{"formula": "MoTi₄C₅", "sg": "R-3m, no. 166", "case": "dilute solid solution of yttrium", "xc": "r2SCAN meta-GGA", "heat of solution of yttrium on the molybdenum sublattice [eV]": 0.20, "ΔH_sol(Y on Mo site) at saturation [eV]": 1.25, "volume change per Y atom substituting for Mo [Å^3]": 9.1}